Calculated properties

## monoclinic GaVTe4 (P2/m)
PBE+D3(BJ) results
density of states within about 0.4 eV of the Fermi level: 0.588 states/eV per atom
largest spin moment on one atom: 1.148 μB